Formula & Space group & Functional & Mean atomic volume [Å³ per atom] \\
\hline
rhombohedral Ca$_2$CuO$_2$Br & R$\bar{3}$m & HSE06 & 19.2 \\
Ta3C2 & P-3m1 & r2SCAN & 12.8 \\